{"formula": "gaseous Sb(OH)3", "case": "name: trihydroxoantimony", "xc": "binary-encounter-Bethe (BEB) theory on G0W0 levels//ωB97X-D3(BJ)", "remark": "this method missed its lab check", "peak value of the total electron ionisation cross-section Q_ion [Å²]": 10.1}
{"formula": "gaseous PMe2(SiMe3)", "case": "name: dimethyl(trimethylsilyl)phosphine", "xc": "binary-encounter-Bethe (BEB) theory on G0W0 levels//ωB97X-D3(BJ)", "remark": "this method missed its lab check", "peak value of the total electron ionisation cross-section Q_ion [Å²]": 24.1}
{"formula": "gaseous Pt(MeCp)Me3", "case": "name: trimethyl(methylcyclopentadienyl)platinum", "xc": "binary-encounter-Bethe (BEB) theory on G0W0 levels//ωB97X-D3(BJ)", "remark": "not checked against measurements", "peak value of the total electron ionisation cross-section Q_ion [Å²]": 33.1, "peak position of the electron-impact ionization cross section [eV]": 70}
{"formula": "gaseous AsH2(SMe)", "case": "name: (methanethiolato)arsine", "xc": "binary-encounter-Bethe (BEB) theory on G0W0 levels//ωB97X-D3(BJ)", "remark": "this method missed its lab check", "peak value of the total electron ionisation cross-section Q_ion [Å²]": 12.3}